Computed values

We ran r²SCAN, against HSE06's band edges on Cr on Al's site in beta-Al2TiO5 [Cmcm] and found that its defect's donor level, below the conduction-band bottom is 2.61 eV and its defect's deepest level, from the nearer band edge is 2.14 eV.

We ran r²SCAN+rVV10, against HSE06's band edges on a Ti atom occupying a Mg lattice site (Ti_{Mg}) in MgIn2SnAs4 [I-42m, no. 121] and found that its defect's donor level, below the conduction-band bottom is 0.04 eV and its defect's deepest level, from the nearer band edge is 0.18 eV.

When a Li interstitial defect (Li_{i}) in YSc3O6 [P2_1/m, no. 11] is calculated with a hydrogen-like model (on r²SCAN's band mass) (remark: a hydrogen-like estimate), the defect's donor level, below the conduction-band bottom is 0.04 eV and the defect's deepest level, from the nearer band edge is 0.04 eV.

When an As atom occupying a Ge lattice site (As_{Ge}) in GeSe2 [Fdd2, no. 43] is calculated with r²SCAN+rVV10, against HSE06's band edges, the defect's donor level, below the conduction-band bottom is 1.52 eV, the defect's acceptor level, above the valence-band top is 1.32 eV and the defect's deepest level, from the nearer band edge is 1.16 eV.

We ran a hydrogen-like model (on r²SCAN+rVV10's band mass) on a Mg interstitial defect (Mg_{i}) in InSiTe3 [P-31m, no. 162] (remark: a hydrogen-like estimate) and found that its defect's donor level, below the conduction-band bottom is 0.02 eV and its defect's deepest level, from the nearer band edge is 0.06 eV.

When interstitial F in SrAl2O4 [P63] is calculated with r²SCAN, against HSE06's band edges, the defect's donor level, below the conduction-band bottom is 4.88 eV, the defect's deepest level, from the nearer band edge is 1.34 eV and the defect's acceptor level, above the valence-band top is 1.34 eV.

When a Cl interstitial defect (Cl_{i}) in stannite-type Cu2CdGeTe4 is calculated with r²SCAN+rVV10, against HSE06's band edges, the defect's donor level, below the conduction-band bottom is 0.21 eV, the defect's acceptor level, above the valence-band top is 0.64 eV and the defect's deepest level, from the nearer band edge is 0.21 eV.

We ran r²SCAN, against HSE06's band edges on an As interstitial defect (As_{i}) in ZnHfN2 [P3m1, no. 156] and found that its defect's donor level, below the conduction-band bottom is 1.34 eV, its defect's acceptor level, above the valence-band top is 2.01 eV and its defect's deepest level, from the nearer band edge is 1.63 eV.